Calculated properties

1. ZrTiO4 (space group P2/c), +2% biaxial strain in the (010) plane, other dimensions held: r²SCAN electron effective mass 0.82 m₀